Simulation summary

Task: estimate the PET-OMat-S (machine-learned potential) result for HfNb2VN4 (P3m1).
Answer: Hill shear modulus 136.8 GPa, E_Hill 355.1 GPa, C11 499.1 GPa, C12 178.4 GPa, C13 183.7 GPa and C33 555.0 GPa

Q: What does PET-OMAD-S (machine-learned potential) give for Sc4Li2AlGa3 (Amm2)?
A: The Hill shear modulus is 34.65 GPa, the E_Hill is 87.39 GPa, the maximum phonon frequency at Γ (simulation cell) is 412.7 cm-1, the Sc2LiGa2–Sc2LiAl2 mixing energy (P4/mbm endmembers as reference) is -0.065 meV atom⁻¹, the ν_VRH is 0.261 and the longitudinal wave velocity of the polycrystalline aggregate is 5.342 km/s.

Q: What does r2SCAN meta-GGA give for CsRbV2N4 (F-43m)?
A: The Hill shear modulus is 45.32 GPa, the E_Hill is 120.2 GPa, the C11 is 155.8 GPa, the C12 is 95.61 GPa, the C44 is 59.66 GPa and the ν_VRH is 0.327.

Q: What does DFT (PBEsol) give for Sc2SSe2 (Immm)?
A: The Hill shear modulus is 36.27 GPa, the E_Hill is 89.07 GPa and the ν_VRH is 0.228.

Q: What does MACE-MPA-0 (machine-learned potential) give for Be2ZnCdSTe3 (C2)?
A: The Hill shear modulus is 22.62 GPa, the E_Hill is 59.51 GPa, the maximum phonon frequency at Γ (simulation cell) is 511.4 cm-1, the Be2Cd2STe3–Be2Zn2STe3 mixing energy (Pmm2 endmembers as reference) is 4.820 meV atom⁻¹, the ν_VRH is 0.315 and the longitudinal wave velocity of the polycrystalline aggregate is 4.090 km/s.

Q: What does PET-MAD-S 1.6 (machine-learned potential) give for FrK2As (Fm-3m)?
A: The Hill shear modulus is 8.55 GPa, the E_Hill is 22.74 GPa, the C11 is 32.62 GPa, the C12 is 17.13 GPa, the C44 is 9.13 GPa and the ν_VRH is 0.330.

Task: estimate the MACE-MPA-0 (machine-learned potential) result for MnCr3Ga2 (Amm2).
Answer: Hill shear modulus 94.70 GPa, E_Hill 228.1 GPa, maximum phonon frequency at Γ (simulation cell) 257.1 cm-1, Mn2Ga–Cr2Ga mixing energy (I4/mmm endmembers as reference) -11.89 meV atom⁻¹, ν_VRH 0.204 and longitudinal wave velocity of the polycrystalline aggregate 5.824 km/s

Q: What does DFT (PBEsol) give for Cs2SrZn2Se4 (C2/m)?
A: The Hill shear modulus is 15.84 GPa, the E_Hill is 39.41 GPa, the ν_VRH is 0.244, the longitudinal wave velocity of the polycrystalline aggregate is 3.082 km/s and the shear sound speed (polycrystalline) is 1.794 km/s.

Task: estimate the DFT (PBEsol) result for Ti6In2Se (Fm-3m).
Answer: Hill shear modulus 45.40 GPa, E_Hill 119.7 GPa, C11 157.8 GPa, C12 85.25 GPa, C44 52.72 GPa and maximum phonon frequency at Γ (simulation cell) 367.3 cm-1

Task: estimate the DFT (PBEsol) result for LiMgAs (F-43m).
Answer: Hill shear modulus 37.40 GPa, E_Hill 89.48 GPa, C11 96.81 GPa, C12 25.27 GPa, C44 38.52 GPa and ν_VRH 0.196

Task: estimate the PET-OMat-S (machine-learned potential) result for NaRhSe2 (R3m).
Answer: Hill shear modulus 21.68 GPa, E_Hill 57.86 GPa, C11 100.5 GPa, C12 37.91 GPa, C13 37.32 GPa and C33 98.93 GPa

Q: What does EAM (force field) give for PdCuAgAu5 (C2/c)?
A: The Hill shear modulus is 35.28 GPa, the E_Hill is 98.65 GPa, the maximum phonon frequency at Γ (simulation cell) is 179.7 cm-1, the PdCuAu6–PdCuAg6 mixing energy (I4/mmm endmembers as reference) is -0.711 meV atom⁻¹, the ν_VRH is 0.398 and the longitudinal wave velocity of the polycrystalline aggregate is 3.571 km/s.

Q: What does r2SCAN meta-GGA give for AgGaTe2 (I-42d)?
A: The Hill shear modulus is 18.33 GPa, the E_Hill is 48.68 GPa, the C11 is 63.87 GPa, the C12 is 38.49 GPa, the C13 is 39.92 GPa and the C33 is 59.98 GPa.

Q: What does DFT (PBEsol) give for La2OS2 (Cmc21)?
A: The Hill shear modulus is 36.23 GPa, the E_Hill is 94.56 GPa, the ν_VRH is 0.305, the longitudinal wave velocity of the polycrystalline aggregate is 4.914 km/s and the shear sound speed (polycrystalline) is 2.604 km/s.

Task: estimate the PET-MAD-S 1.6 (machine-learned potential) result for LiBaAlF6 (P312).
Answer: Hill shear modulus 23.54 GPa, E_Hill 62.05 GPa, C11 85.58 GPa, C12 35.66 GPa, C13 43.19 GPa and C33 98.82 GPa

Task: estimate the DFT (PBEsol) result for Mg6Te5Se (C2/m).
Answer: Hill shear modulus 34.21 GPa, E_Hill 84.05 GPa, maximum phonon frequency at Γ (simulation cell) 289.0 cm-1, MgSe–MgTe mixing energy (Fm-3m endmembers as reference) 13.00 meV atom⁻¹, ν_VRH 0.229 and longitudinal wave velocity of the polycrystalline aggregate 4.495 km/s